Simulation summary

formula & space group & theory & average nearest-neighbor distance at the 4-coordinate Sc site [angstrom] \\
\hline
monoclinic ScGa₂AlN₄ & Pm & DFT (PBE) & 2.077 \\
monoclinic ScGa₃Al₂N₆ & Cm & DFT (PBE) & 2.067 \\
monoclinic Mg₂ScVO₆ & Cc & DFT (PBE) & 2.018 \\
monoclinic ScGa₃O₆ & Cm & DFT (PBE) & 2.033 \\
Sc4Ga3BN8 & Pm & DFT (PBE) & 2.107 \\